Simulation summary

Hf3ZrCN3 (R3m), -1% uniaxial strain along [0001]
functional: DFT-PBE
⟨ε_⊥⟩: 0.261 %

CaCu5-type Co5La, under uniaxial strain of -1% in the [1-100] direction
functional: DFT-PBEsol
⟨ε_⊥⟩: 0.390 %

CdPbSSe (P3m1, No. 156), under uniaxial strain of +0.5% in the [11-20] direction
functional: DFT-r2SCAN
⟨ε_⊥⟩: -0.171 %

19H-SiC (P3m1), +1.5% uniaxial strain along [0001]
functional: DFT-PBEsol
⟨ε_⊥⟩: -0.131 %

CoGe4Ni (R-3m, No. 166), under uniaxial strain of -0.5% in the [0001] direction
functional: DFT-PBEsol
⟨ε_⊥⟩: 0.160 %

ordered GeTe0.25Se0.75 (R3m, No. 160), under uniaxial strain of +2.4% in the [0001] direction
functional: DFT-PBEsol
⟨ε_⊥⟩: -0.485 %

O9RuSr3TiZr (P3m1, No. 156), under uniaxial strain of -1.6% in the [0001] direction
functional: DFT-PBEsol
⟨ε_⊥⟩: 0.494 %

N6W5Zr (P-31m, No. 162), under uniaxial strain of -1% in the [1-100] direction
functional: DFT-PBE
⟨ε_⊥⟩: 0.295 %

ZnS (P63mc), +1.5% uniaxial strain along [0001]
functional: DFT-PBEsol
⟨ε_⊥⟩: -0.335 %

CoCuSn2 (P-6m2, No. 187), under uniaxial strain of -2% in the [11-20] direction
functional: DFT-PBE
⟨ε_⊥⟩: 0.806 %

MnNi6Pt (P4/mmm, No. 123), under uniaxial strain of +1% in the [110] direction
functional: DFT-PBEsol
⟨ε_⊥⟩: -0.297 %

AgCu5Cl6 (P3m1), -1.5% uniaxial strain along [11-20]
functional: DFT (LDA)
⟨ε_⊥⟩: 0.611 %

AuAg9InSn (P4mm), +2% uniaxial strain along [001]
functional: DFT-r2SCAN
⟨ε_⊥⟩: -0.891 %

CoGa5Ti (P4/mmm, No. 123), under uniaxial strain of +1% in the [001] direction
functional: DFT-PBE
⟨ε_⊥⟩: -0.301 %

ordered Cd0.25Zn0.75O (P3m1, No. 156), under uniaxial strain of +1.5% in the [0001] direction
functional: DFT-PBEsol
⟨ε_⊥⟩: -0.553 %

dichromium tritelluride (R-3, No. 148), under uniaxial strain of +3.6% in the [0001] direction
functional: DFT (LDA)
⟨ε_⊥⟩: -1.074 %

MoNbS2Se2 (P3m1, No. 156), under uniaxial strain of -1.5% in the [1-100] direction
functional: PBE+D3(BJ)
⟨ε_⊥⟩: 0.289 %

Ta2VC3 (P-3m1), -1.6% uniaxial strain along [0001]
functional: DFT-PBE
⟨ε_⊥⟩: 0.439 %

TaWC2 (R-3m), +1.6% uniaxial strain along [1-100]
functional: DFT-PBEsol
⟨ε_⊥⟩: -0.445 %

C2NbTaV (R3m, No. 160), under uniaxial strain of +1.5% in the [0001] direction
functional: DFT-r2SCAN
⟨ε_⊥⟩: -0.397 %

PdAu (R-3m), -1.2% uniaxial strain along [1-100]
functional: DFT-PBE
⟨ε_⊥⟩: 0.480 %

SSeSn (R3m, No. 160), under uniaxial strain of +0.8% in the [1-100] direction
functional: DFT-PBEsol
⟨ε_⊥⟩: -0.182 %

AgCo4Cu3 (I4/mmm, No. 139), under uniaxial strain of +2.4% in the [001] direction
functional: DFT-PBE
remark: doubtful
⟨ε_⊥⟩: -0.748 %

Ta2WMoSe8 (P3m1), +1.5% uniaxial strain along [11-20]
functional: PBE+D3(BJ)
⟨ε_⊥⟩: -0.289 %